Computed values

| crystal | space group | system | method | result |
|---|---|---|---|---|
| BaSrCl4 | P4/mmm | - | GGA-PBEsol | lowest optical phonon at the zone centre (negative if imaginary) 71.19 cm⁻¹; mean electronic relative permittivity 3.037; long-wavelength refractive index (mean over directions) 1.742; birefringence (extraordinary less ordinary index) 0.005 |
| K1 O6 Pb2 Sc1 | #123 | 6 GPa | r2SCAN meta-GGA | volume 13.8 Å³ per atom |
| BaSr2Cu4 | Immm | on the lattice of BaSr2Ag4 | GGA-PBEsol | calculated band gap 0.00 eV |
| Ba1 Gd2 Se3 | #164 | using the BaLa2Se3 cell parameters | PET-OMat-S (machine-learned potential) | bulk modulus 34 GPa |